{"formula": "wolframite-type ScTaO4", "sg": "P2/c", "xc": "derived from first-order quasi-harmonic phonons in HSE06 (with r²SCAN's k-mesh correction)", "absolute deviation from 5 × 10⁻⁶/K of the average CLTE between 300 and 1000 K, calculated with HSE06 [10⁻⁶/K]": 0.48}